Calculated properties

BaMnP2S8 (P-3), Si_P defect, 1 in every 6 substituted
functional: hybrid DFT (HSE06)
remark: doubtful: the result may have an error that comes from the set-up or the analysis
computed largest spacing between adjacent energy levels near the Fermi level: 0.766 eV

In2Bi2Te5 (P-3m1), Sn_In defect, 1 in every 8 substituted
functional: rVV10
remark: doubtful
density of states N(E) averaged over approximately E_F ± 0.4 eV: 0.392 states/eV per atom

chalcopyrite AgGaSe2 (I-42d), Ru substituting for Ga, 1 in 10
functional: TASK
M_tot per cell: 1 Bohr magnetons
highest spin moment of any atom: 0.818 Bohr magnetons

Zr2TiCN2 (P3m1)
functional: r2SCAN+rVV10
density of states N(E) averaged over approximately E_F ± 0.4 eV: 0.321 states/eV per atom

MgMnBi2S4Br2 (C2/m)
functional: PET-OMat-S (machine-learned potential)
remark: not the ground state
V/N: 24.3 A^3/atom

Nb4GaC2P (P-6m2)
functional: DFT (r2SCAN)
formation enthalpy: -0.78 eV atom⁻¹

Ta4In (I4/m), (0 0 1) slab, 3.5 Å slab
functional: DFT (PBEsol)
E_surf: 2.33 J/m^2

Co2Pd4NiPt (Pm)
functional: SOGGA11
density of states N(E) averaged over approximately E_F ± 0.4 eV: 1.247 states/eV per atom
electron spin polarization in an energy window around E_F: -42.02 %
highest spin moment of any atom: 1.934 Bohr magnetons

BaLaO (P4/nmm), C_O defect, 1 in every 8 substituted
functional: DFT (r2SCAN)
density of states N(E) averaged over approximately E_F ± 0.4 eV: 0.997 states/eV per atom

Y8NSe3S3 (R-3m), neutral S vacancy, 30-atom cell, from the pure elements
functional: hybrid DFT (HSE06)
remark: doubtful: it includes the strain energy of another functional's geometry
defect formation enthalpy ΔH_f: 4.69 eV

InGaSe3 (C2/m)
functional: HSE03
computed minimum vertical band gap: 1.330 eV
m_h* (harmonic average over directions): 0.773 m₀

MgYPdAu (F-43m), (110) surface, 11.9 Å film
functional: hybrid DFT (HSE06)
work function φ: 3.31 eV

RaPo3 (P4/mbm), (100) surface, 16.5 Å film
functional: hybrid DFT (HSE06)
avg. NN distance r_NN: 3.304 angstrom
film thickness (nucleus to nucleus): 16.12 angstrom
smallest interatomic separation: 3.128 angstrom

CdZnSeTe (Cc)
functional: rev-vdW-DF2
computed largest spacing between adjacent energy levels near the Fermi level: 0.637 eV
computed E_gap (HOMO-LUMO): 0.637 eV

Pd6NiSn (P4/mmm)
functional: DFT (r2SCAN)
a: 5.550 angstrom
c lattice constant: 3.899 angstrom
ρ: 11.28 g/cc
avg. NN distance r_NN: 2.736 angstrom
avg. distance from Pd to its 12 NNs: 2.769 angstrom

MgHfZrPd (P4mm), (110) surface, 11.5 Å film
functional: DFT (PBEsol)
E_surf: 1.68 J/m^2

RhNbO4 (P2/c), (010) surface, 5.7 Å film
functional: r2SCAN+D3(BJ)
E_surf: 1.75 J/m^2

Sc5SnTe5 (C2/m), (1 0 0) slab, 18.4 Å slab
functional: DFT (PBEsol)
E_surf: 1.08 J/m^2

Fr2KYBr6 (Fm-3m)
functional: hybrid DFT (HSE06)
V/N: 42.0 A^3/atom

Ba2PtZn2 (C2/m), Au substituting for Pt, 1 in 6
functional: PET-OMat-S (machine-learned potential)
substitution energy E_sub: 0.33 eV

Ga3PAs2 (Cc), (0 1 0) slab, 17.8 Å slab
functional: TASK
ionization energy: 5.26 eV

DyTi2Ga4 (I4/mmm)
functional: PET-OMat-S (machine-learned potential)
formation enthalpy: -0.54 eV atom⁻¹

Ga5Al3Te3Se5 (P3m1), P substituting for Se (site 5 of 5), 1 in 15
functional: r2SCAN+D3(BJ)
a: 3.882 angstrom
c lattice constant: 32.58 angstrom
average distance from the dopant site to its 3 nearest neighbors: 2.349 angstrom
relative change in mean atomic volume: -1.276 %

YMnAu4 (P4/mmm), (1 1 0) slab, 5.0 Å slab
functional: MACE-MPA-0 (machine-learned potential)
E_surf: 0.74 J/m^2